First-principles data

compound	space group	theory	L*	CIE a*	b* coordinate in CIELAB colour space	C*
NaYbP2S6	P-1	DFT (r2SCAN)	47	0.00	-4	4